Calculated properties

According to HSE06 on r2SCAN geometries, an O atom (bonded to 1 In, 1 Ga and 1 Zn; 3.28 Å from the defect) at interstitial H (charge -1; as H on metal; nearest metals In at 1.9 Å, In at 2.3 Å, Ga at 3.2 Å, In at 3.2 Å and In at 3.3 Å) in a-InGaZnO₄ at a low density of 5.53 g/cm³ (remark: such values missed their lab check; a learned potential made the glass; usually not the lowest form at this charge) has a ¹⁷O C_Q of 6.06 MHz.